Computed values

Experiment gives ZnS (zincblende, F-43m) a band gap of 3.7 eV (300 K). When zinc monosulfide (ZnS) (P42/mnm, no. 136) is calculated with DFT-HSE06, the theoretical Eg (direct) is 3.57 eV.
We ran DFT-HSE06 on zinc phosphorus triselenide (Zn2P2Se6) (R-3, no. 148) and found that its theoretical Eg (direct) is 2.54 eV, its crystallographic density Dx is 4.30 g/cm3 and its energy relative to the most stable decomposition products is 3 meV per atom.
When Ba3Ca4H12BrCl (P-6, no. 174) is calculated with DFT-HSE06, the theoretical Eg (direct) is 4.17 eV and the theoretical Eg (with SOC) is 4.10 eV.
We ran DFT-HSE06 on LiInF4 (Pbcn, no. 60) and found that its theoretical Eg (direct) is 6.69 eV and its theoretical Eg (with SOC) is 6.69 eV.